compound & space group & theory & main component Vzz of the EFG tensor at Rb [×10²¹ V/m²] & asymmetry parameter η of the Rb EFG tensor & Rb quadrupolar coupling constant CQ (absolute value) [MHz] & highest NQR transition frequency for Rb [MHz] \\
\hline
Rb2Cu4Cm4S9 & C2/m & r2SCAN & -3.18 & 0.68 & 10.3 & 5.50 \\